Computed values

strontium indium carbide SrIn2C4 (P6/mmm)
functional: r²SCAN+rVV10, for the best-conducting or the mean polarisation
remark: above a zero of ε1 at 1.43 eV that is too damped to count
lowest plasmon excitation energy (polarization-averaged or polarized along the best-conducting direction): 8.22 eV

BaPbSn2 intermetallic (R-3m)
functional: r²SCAN, for the best-conducting or the mean polarisation
lowest plasmon excitation energy (polarization-averaged or polarized along the best-conducting direction): 11.71 eV

Y2Pt intermetallic (Pnma)
functional: r²SCAN, for the best-conducting or the mean polarisation
lowest plasmon excitation energy (polarization-averaged or polarized along the best-conducting direction): 12.79 eV

SrInSn2 intermetallic (I4/mcm)
functional: r²SCAN+rVV10, for the best-conducting or the mean polarisation
lowest plasmon excitation energy (polarization-averaged or polarized along the best-conducting direction): 12.24 eV

vanadium gallium carbide V3GaC2 (P6_3/mmc)
functional: r²SCAN, for the best-conducting or the mean polarisation
remark: above a zero of ε1 at 1.06 eV that is too damped to count
lowest plasmon excitation energy (polarization-averaged or polarized along the best-conducting direction): 13.34 eV

BaPt2 intermetallic (Fd-3m)
functional: r²SCAN, for the best-conducting or the mean polarisation
lowest plasmon excitation energy (polarization-averaged or polarized along the best-conducting direction): 11.67 eV

CaAg2Al3 intermetallic (P6/mmm)
functional: r²SCAN, for the best-conducting or the mean polarisation
remark: above a zero of ε1 at 1.07 eV that is too damped to count
lowest plasmon excitation energy (polarization-averaged or polarized along the best-conducting direction): 12.15 eV

Li2CaMg2Cd5 intermetallic (P4/mmm), wavelength: 300, thickness: 10
functional: PBEsol, for the best-conducting or the mean polarisation
lowest plasmon excitation energy (polarization-averaged or polarized along the best-conducting direction): 8.46 eV

Ti2NbAu intermetallic (P4_2/mmc), wavelength: 633, thickness: 10
functional: r²SCAN, for the best-conducting or the mean polarisation
lowest plasmon excitation energy (polarization-averaged or polarized along the best-conducting direction): 15.09 eV

Nb2Ni intermetallic (I4/mcm)
functional: r²SCAN, for the best-conducting or the mean polarisation
remark: above a zero of ε1 at 1.23 eV that is too damped to count
lowest plasmon excitation energy (polarization-averaged or polarized along the best-conducting direction): 19.44 eV

KCu2S2 (Pnnm)
functional: r²SCAN, for the best-conducting or the mean polarisation
lowest plasmon excitation energy (polarization-averaged or polarized along the best-conducting direction): 1.75 eV

NaInO (Cmcm)
functional: r²SCAN, for the best-conducting or the mean polarisation
lowest plasmon excitation energy (polarization-averaged or polarized along the best-conducting direction): 4.02 eV

Y2Pd2Pb (P4/mbm), wavelength: 633, thickness: 10
functional: PBE, for the best-conducting or the mean polarisation
lowest plasmon excitation energy (polarization-averaged or polarized along the best-conducting direction): 12.28 eV

calcium thallium nitride Ca2Tl5N (P-3m1), wavelength: 633, thickness: 10
functional: r²SCAN+rVV10, for the best-conducting or the mean polarisation
lowest plasmon excitation energy (polarization-averaged or polarized along the best-conducting direction): 10.40 eV

Mg5Pd intermetallic (P4/mmm)
functional: r²SCAN, for the best-conducting or the mean polarisation
lowest plasmon excitation energy (polarization-averaged or polarized along the best-conducting direction): 10.06 eV

PtSeI (P4_2/mmc)
functional: r²SCAN+rVV10, for the best-conducting or the mean polarisation
lowest plasmon excitation energy (polarization-averaged or polarized along the best-conducting direction): 18.12 eV